Formula & Symmetry & Case & Method & Result \\
\hline
LiCaPt$_{2}$Si$_{2}$ & P$\bar{3}$m1 & - & r2SCAN & absorption of a small sphere in water (400 to 700 nm) 32 μm²/μm³; absorption of a small sphere in water (700 to 1350 nm) 3.5 μm²/μm³ \\
Li$_{6}$CuO$_{4}$ & P4$_{2}$/nmc & - & r2SCAN & volume 8.8 Å³ per atom \\
SrCu$_{2}$ZnAl & Imm2 & - & r2SCAN & plasma frequency 5.69 eV; rms Fermi velocity 7.78 ×10⁵ m/s; resistivity times mean free path 12.3 ×10⁻¹⁶ Ω m²; lowest plasma frequency 4.37 eV; highest plasma frequency 6.64 eV; resistivity times mean free path along best axis 9.19 ×10⁻¹⁶ Ω m² \\
La$_{2}$Pd$_{4}$Sn$_{3}$Ge & P$\bar{4}$m2 & Mössbauer signal from 119Sn nuclei & r2SCAN & mean isomer shift against CaSnO3 or SnO2 1.75 mm/s \\
TaV$_{2}$Mo$_{2}$ & R$\bar{3}$m & - & r2SCAN & width of hyperbolic range 0.00 eV; mean interband ε2 from 800 to 2500 nm 61 \\
Ca$_{6}$N$_{3}$IBr$_{2}$ & P$\bar{3}$m1 & - & r2SCAN & volume 21.1 Å³ per atom \\
Na2H4Te2O7 & P-1 & - & r2SCAN & elastic constant (C45) -2.6 GPa; elastic constant (C46) 2.4 GPa; elastic constant (C56) -0.9 GPa \\
La$_{2}$Au$_{4}$InGe$_{3}$ & P$\bar{4}$m2 & - & r2SCAN & computed band gap 0.00 eV \\
Y$_{2}$ZrNi$_{9}$ & R$\bar{3}$m & - & r2SCAN & nearest neighbours (Ni–Ni) 2.40 Å; nearest neighbours (Y–Ni) 2.79 Å; nearest neighbours (Zr–Ni) 2.80 Å \\
Rb$_{3}$NbTe$_{3}$Se & R3m & - & HSE06 & computed band gap 1.85 eV \\
CuAu$_{9}$In$_{2}$ & P4/mmm & - & r2SCAN & electrons per atom (filled shells, In 5p) 2.4; band centre from the Fermi level (filled shells, In 5p) -4.34 eV \\
CaBi$_{2}$PdO$_{6}$ & R3 & - & r2SCAN & distance to the next valence band 0.39 eV \\
Ti$_{4}$RhIr & C2/m & - & r2SCAN & resistivity times mean free path along worst axis 22.4 ×10⁻¹⁶ Ω m² \\
Pb$_{4}$La$_{2}$O$_{7}$ & P$\bar{1}$ & - & r²SCAN+rVV10 & shear modulus 17.2 GPa; Young's modulus 44.0 GPa; Poisson ratio 0.28; density 8.01 g/cm³; hydrostatic bulk modulus 30.3 GPa; universal anisotropy index 3.5 \\
Ca$_{2}$MgSn$_{8}$ & P4/mmm & Mössbauer signal from 119Sn nuclei & r2SCAN & mean isomer shift against CaSnO3 or SnO2 2.58 mm/s \\
Tl2BiW3O12 & R-3m & - & r2SCAN & magnetisation 0.032 T; spin polarisation at Fermi level -33 % \\
BaPdAl & Pbcm & - & r2SCAN & width of hyperbolic range 0.00 eV; mean interband ε2 from 800 to 2500 nm 28 \\
tetragonal La2FeAgN & P4/mmm, #123 & - & r2SCAN & formation energy -0.65 eV per atom \\
Ag$_{2}$AuSn & I$\bar{4}$m2 & - & r2SCAN & formation energy -0.01 eV per atom \\
TaFeAl & Amm2 & - & r2SCAN & magnetisation 0.26 T; spin polarisation at Fermi level 17 % \\
PbBr3 & C2/m & - & r²SCAN+rVV10 & electron density of states mass 5.0 m_e; effective density of conduction states at 300 K 2.8e+20 per cm³; distance to the next conduction band 1.67 eV; hole mass 2.3 m_e; hole density of states mass 6.5 m_e; effective density of valence states at 300 K 4.2e+20 per cm³ \\
Nb4GeC2As & P-6m2 & - & r2SCAN & mean Bader basin volume (Nb) 12.7 Å³; mean Bader basin volume (Ge) 20.1 Å³; mean Bader basin volume (C) 11.9 Å³; mean Bader basin volume (As) 20.1 Å³ \\
LaCuNb$_{2}$O$_{7}$Cl & P4/mmm & - & r²SCAN+U & quadrupole coupling size (Cu) 64.7 MHz; highest NQR line (Cu) 32.3 MHz; field gradient Vzz (Nb) -2.47 ×10²¹ V/m²; field gradient's asymmetry (Nb) 0.00; quadrupole coupling size (Nb) 19.1 MHz; highest NQR line (Nb) 3.19 MHz \\
BiAuO2 & R-3m & - & r2SCAN & formation energy -0.73 eV per atom \\
La$_{4}$RuSn$_{2}$ & C2/m & - & r2SCAN & interband ε2 (0.5 eV) 33; interband ε2 (0.75 eV) 32; interband ε2 (1 eV) 28; interband ε2 (1.25 eV) 23; interband ε2 (1.5 eV) 22; interband ε2 (2 eV) 18 \\
Sr3Al2Ge4 & C2/m & - & r2SCAN & mean interband ε2 from 800 to 2500 nm 22 \\
TaV$_{4}$Ga$_{3}$ & Immm & - & r2SCAN & electrons per atom (filled shells, Ga 4p) 2.4; band centre from the Fermi level (filled shells, Ga 4p) -3.47 eV \\
Y$_{2}$MgZn & P4/mmm & - & r2SCAN & formation energy -0.24 eV per atom \\
VNi$_{3}$Pt & Cm & - & r2SCAN & formation energy -0.25 eV per atom \\
Cs$_{2}$CaCdBi$_{2}$ & P$\bar{4}$m2 & - & r²SCAN+rVV10 & nearest neighbours (Ca–Bi) 3.13 Å; nearest neighbours (Cd–Bi) 3.13 Å; nearest neighbours (Cs–Bi) 3.93 Å \\
Y$_{2}$Co$_{2}$SnC & Immm & - & r2SCAN & mean Bader charge (Y) 1.72 e; mean Bader charge (Co) -0.67 e; mean Bader charge (Sn) -0.65 e; mean Bader charge (C) -1.45 e \\
MgPd$_{2}$In$_{2}$ & P$\bar{3}$m1 & - & r2SCAN & nearest neighbours (Mg–Pd) 2.73 Å; nearest neighbours (Pd–In) 2.74 Å \\